Simulation summary

Within r2SCAN+U, Ca2 Fe1 O6 Ti1 (No. 14) is found to have a maximum local magnetic moment of 3.45 μB, a saturation magnetic polarisation Js of 0.00 T, a magnitude of the spin polarisation P at the Fermi energy of 0.0 % and a FM stabilisation energy against the most favourable competing order of -7 meV per magnetic atom.
LiAgVO4 (Imma) was studied in r2SCAN+U (remark: the magnetic order is undecided), where its maximum local magnetic moment equals 0.46 μB, its saturation magnetic polarisation Js equals 0.14 T and its FM stabilisation energy against the most favourable competing order equals 1 meV per magnetic atom.